| Compound | Symmetry | System | Method | Remark | Result |
|---|---|---|---|---|---|
| MgSiAsP | I212121 | 1 + 1 superlattice | PBEsol | - | m_h* (harmonic average over directions) 0.280 m_0; polycrystalline shear modulus in the Voigt-Reuss-Hill approximation 29.39 GPa; E_Hill 77.16 GPa; highest Γ-point phonon frequency of the simulation cell 464.6 cm^-1; VRH Poisson's ratio 0.313; polycrystalline longitudinal sound velocity 6.005 km/s |
| SnSe2 | I-42d | - | PBEsol | doubtful: it relaxed to a cell whose proportions differ from the given one's by over 8% | m_h* (harmonic average over directions) 0.305 m_0 |
| Zn4SeTe3 | R3m | - | LDA | - | m_h* (harmonic average over directions) 0.183 m_0 |
| monoclinic Ag2InGaO4 | P2/m, No. 10 | m/n superlattice, m = 1, n = 1 | PBEsol | - | m_h* (harmonic average over directions) 0.676 m_0 |
| monoclinic KRbGd2Se2S2 | P2/m, No. 10 | m/n superlattice, m = 1, n = 1 | PBEsol | - | m_h* (harmonic average over directions) 0.413 m_0; polycrystalline shear modulus in the Voigt-Reuss-Hill approximation 25.02 GPa; E_Hill 62.28 GPa; highest Γ-point phonon frequency of the simulation cell 231.6 cm^-1; maximum local spin moment 6.931 μB; VRH Poisson's ratio 0.244 |
| monoclinic Cs2Au2TeSe | C2/m, No. 12 | m/n superlattice, m = 2, n = 2 | PBEsol | - | m_h* (harmonic average over directions) 0.673 m_0 |
| monoclinic BaSrCaMgCd2Sb2As2 | Cm, No. 8 | m/n superlattice, m = 1, n = 1 | HLE16 | - | m_h* (harmonic average over directions) 0.285 m_0 |
| trigonal BaGaSnH | P3m1, No. 156 | - | PBEsol | doubtful: the gap is so narrow that the bands may be inverted | m_h* (harmonic average over directions) 0.058 m_0 |
| tetragonal B2AsP | P-4m2, No. 115 | m/n superlattice, m = 1, n = 1 | mBJ | - | m_h* (harmonic average over directions) 0.291 m_0; median of the optical transition energies 6.486 eV |
| tetragonal ZrTiGe2O8 | I-4m2, No. 119 | m/n superlattice, m = 1, n = 1 | TM | doubtful | m_h* (harmonic average over directions) 2.230 m_0 |
| tetragonal ScSF | P4/nmm, No. 129 | - | PBEsol | - | m_h* (harmonic average over directions) 0.495 m_0 |
| orthorhombic ordered In0.5Ga0.5P | Cmmm, No. 65 | m/n superlattice, m = 3, n = 3 | PBEsol | - | m_h* (harmonic average over directions) 0.231 m_0 |
| hexagonal ScHBr2 | P63/mmc, No. 194 | - | rev-vdW-DF2 | - | m_h* (harmonic average over directions) 1.343 m_0 |
| monoclinic Li3AgH4Se2S2 | P2, No. 3 | m/n superlattice, m = 2, n = 2 | optB88-vdW | doubtful | m_h* (harmonic average over directions) 0.882 m_0 |
| SnSeS | Pc | 2 + 2 superlattice | PBEsol+D3(BJ) | - | m_h* (harmonic average over directions) 0.643 m_0 |
| orthorhombic CsAg2IBrCl | Amm2, No. 38 | m/n superlattice, m = 1, n = 1 | r2SCAN | - | m_h* (harmonic average over directions) 1.190 m_0 |
| MgGeSbAs | P-4 | 2 + 2 superlattice | PBEsol | - | m_h* (harmonic average over directions) 0.102 m_0 |
| tetragonal KRbCu2C4 | P4/mmm, No. 123 | m/n superlattice, m = 2, n = 2 | HSE06 | - | m_h* (harmonic average over directions) 1.045 m_0 |
| orthorhombic ordered Mg0.5Zn0.5Se | Cmmm, No. 65 | m/n superlattice, m = 1, n = 1 | HSE06 | - | m_h* (harmonic average over directions) 0.653 m_0 |
| monoclinic Mo3WTe2S2Se4 | Pm, No. 6 | m/n superlattice, m = 2, n = 2 | rev-vdW-DF2 | - | m_h* (harmonic average over directions) 1.751 m_0 |
| monoclinic Ga4P2SbAs | Pm, No. 6 | m/n superlattice, m = 2, n = 2 | AM05 | doubtful: the gap is so narrow that the bands may be inverted | m_h* (harmonic average over directions) 0.116 m_0 |
| Ba2HFI2 | P-4m2 | 1 + 1 superlattice | r2SCAN | doubtful | m_h* (harmonic average over directions) 1.703 m_0 |
| In3P2As | I-4m2 | - | PBEsol | doubtful: the gap is so narrow that the bands may be inverted | m_h* (harmonic average over directions) 0.051 m_0 |
| monoclinic LaBrClI | Pm, No. 6 | m/n superlattice, m = 1, n = 1 | HSE06 | - | m_h* (harmonic average over directions) 1.282 m_0 |